First-principles data

Be$_{2}$SnGeP$_{4}$ [I-4] was studied in DFT-HSE06, where its computed energy band gap equals 1.6 eV.